DFT results

We ran r²SCAN on polar orthorhombic (Pca21) HfO2 with Al on 12.5% of the cation sites and compensating vacancies on 3.12% of the O sites ((001) film at -2% biaxial strain, one quasi-random Hf28Al4O62 cell, uniform polarization reversal through the tetragonal structure) (remark: not checked against measurements; a more distorted form of the stress-free polar phase is lower) and found that its total energy change on polarization reversal with the dopant configuration frozen is 16.9 meV per formula unit and its ½ΔP on switching, c-axis component is 39.3 μC cm⁻².

We ran r2SCAN+rVV10 on polar orthorhombic (Pca21) HfO2 with La on 6.25% of the cation sites and Nb on 6.25% of the cation sites ((001) film at +2% biaxial strain, one quasi-random Hf28La2Nb2O64 cell, uniform polarization reversal with the polar and spacer layers swapping roles) (remark: not checked against measurements) and found that its total energy change on polarization reversal with the dopant configuration frozen is -3.2 meV per formula unit and its ½ΔP on switching, c-axis component is 43.5 μC cm⁻².

We ran LDA on polar orthorhombic (Pca21) ZrO2 with Mg on 6.25% of the cation sites and W on 6.25% of the cation sites (stress-free, one quasi-random Zr28Mg2W2O64 cell, uniform polarization reversal with the polar and spacer layers swapping roles) (remark: not checked against measurements) and found that its total energy change on polarization reversal with the dopant configuration frozen is 4.5 meV per formula unit and its ½ΔP on switching, c-axis component is 55.9 μC cm⁻².

We ran r²SCAN on polar orthorhombic (Pca21) Hf0.5Zr0.5O2 with Sr on 3.12% of the cation sites and compensating vacancies on 1.56% of the O sites ((001) film at +2% biaxial strain, one quasi-random Zr16Hf15SrO63 cell, uniform polarization reversal through the tetragonal structure) (remark: not checked against measurements; the tetragonal structure is no minimum here, so the path may pass by others) and found that its total energy change on polarization reversal with the dopant configuration frozen is 20.7 meV per formula unit and its ½ΔP on switching, c-axis component is 38.5 μC cm⁻².